First-principles data

r2SCAN+rVV10 predicts that the Ba2PdH4 (11-1) surface (P21/c, #14) has a specific surface energy of 0.68 J m-2. r2SCAN+rVV10 predicts that the (010) surface of Ac2MgTiS6 (P21/c) has a specific surface energy of 0.76 J m-2. r2SCAN+rVV10 gives the CsGaS2-mC16 (010) surface a specific surface energy of 0.18 J m-2. r2SCAN+rVV10 predicts that the (101) surface of LiVO2(OH)2 (C2) has a specific surface energy of 0.35 J m-2. r²SCAN predicts that the (0001) surface of Ti5Ta3Al2B4C4 (P63/mmc) has a specific surface energy of 2.49 J m-2. r²SCAN gives the MgBeS2 (010) surface (Pna21, #33) a specific surface energy of 0.56 J m-2. r2SCAN+rVV10 predicts that the Ba3AuO4 (101) surface (Pmma, #51) (remark: may be polar) has a specific surface energy of 0.90 J m-2. r²SCAN predicts that the (111) surface of BeAlCrO4 (P4122) has a specific surface energy of 2.06 J m-2. r2SCAN+rVV10 gives the Pb4La2SnTe9 (130) surface (C2/m, #12) (remark: perhaps lowered by a distortion) a specific surface energy of 0.36 J m-2. r²SCAN predicts that the Pd4Pb (100) surface (I4/m, #87) has a specific surface energy of 1.32 J m-2. r²SCAN gives the Y4Ir3TaO14 (10-17) surface (R-3m, #166) a specific surface energy of 1.56 J m-2. r2SCAN+rVV10 predicts that the ordered Ge0.5Si0.5 (201) surface (Pnma, #62) has a specific surface energy of 1.55 J m-2.